DFT results

| formula | system | experimental value | functional | remark | relative permittivity ε$_{r}$ (electronic contribution, averaged over directions) | directionally averaged long-wavelength refractive index |
|---|---|---|---|---|---|---|
| α-lithium nitride | (0001)-plane biaxial strain: -1% | unstrained Li3N (P6/mmm): refractive index = 2.12 (at 589 nm) | DFT (PBEsol) | doubtful | 5.985 | 2.446 |